{"compound": "orthorhombic W2ReO9", "space_group": "Cmmm", "method": "DFT (PBEsol)", "remark": "doubtful: it includes the strain energy of another functional's geometry", "energy of formation [eV/atom]": -2.00}